DFT results

r²SCAN predicts that the (101) surface of MgTiB4 (space group Pmmm) has an electron work function of 4.08 eV.